DFT results

DFT (r2SCAN) gives a neutral Cu vacancy in Y5Cu2Te (space group I4/mcm) (Cu-rich) a unrelaxed formation energy of 1.62 eV and a change of net moment of 0.0 μB.
DFT (r2SCAN) predicts that a neutral lithium monovacancy (VLi) in KLiWO₄·H₂O (space group Pbca) (Li-rich chemical potentials) has a unrelaxed formation energy of 6.40 eV and a change of net moment of 1 μB.
DFT (r2SCAN) predicts that a neutral erbium monovacancy (VEr) in monoclinic KErW₂O₈ (Er-rich chemical potentials) has a unrelaxed formation energy of 17.80 eV and a change of net moment without 4f moments of 1 μB.
DFT (r2SCAN) gives a neutral Sr vacancy in Sr2Al6O11 (space group Pnnm) (site 4g at 0.04 0.15 0, Sr-rich) a unrelaxed formation energy of 11.41 eV.
r2SCAN+rVV10 gives a neutral manganese monovacancy (VMn) in MnPS₃ (space group C2/m) (Mn-rich chemical potentials) a unrelaxed formation energy of 3.86 eV and a change of net moment of 3.1 μB.
DFT (r2SCAN) predicts that a neutral oxygen monovacancy (VO) in PtP₂O₇ (space group P2₁/c) (Wyckoff 4e, x = 0.28, y = 0.6, z = 0.6, oxygen-rich growth conditions) has a unrelaxed formation energy of 4.25 eV and a change of net moment of 0.0 μB.
DFT (r2SCAN) gives a neutral boron monovacancy (VB) in AlB₂ (space group P6/mmm) (B-rich chemical potentials) a unrelaxed formation energy of 2.61 eV.
r2SCAN+rVV10 gives a neutral arsenic monovacancy (VAs) in In₄AsP₃ (space group P-43m) (As-rich chemical potentials) a unrelaxed formation energy of 3.27 eV.
r2SCAN+rVV10 gives a neutral S vacancy in BiInS2 (space group C2/m) (site 4i at 0.42 0 0.83, S-rich) (remark: Another defect let the crystal relax to a form that is 5 meV per atom lower, so the crystal may be unstable, though in a metal so small a gain may come from the sampling of k-points) a unrelaxed formation energy of 3.05 eV.
DFT (r2SCAN) predicts that a neutral aluminum monovacancy (VAl) in SrAl₄ (space group I4/mmm) (Wyckoff 4e, x = 0, y = 0, z = 0.38, aluminum-rich growth conditions) has a unrelaxed formation energy of 1.26 eV.
DFT (r2SCAN) gives a neutral iron monovacancy (VFe) in FeCo₁₀B₃ (space group Fm-3m) (Fe-rich chemical potentials) a unrelaxed formation energy of 2.12 eV and a change of net moment of -1.9 μB.
DFT (r2SCAN) gives a neutral oxygen monovacancy (VO) in Sr₂Ge₃O₈ (space group C2/m) (8j, frac. coords. 0.09 0.22 0.88, μ_O at the O-rich limit) (remark: Another defect let the crystal relax to a form that is 3 meV per atom lower, so the crystal is unstable at 0 K) a unrelaxed formation energy of 5.22 eV and a change of net moment of 0.0 μB.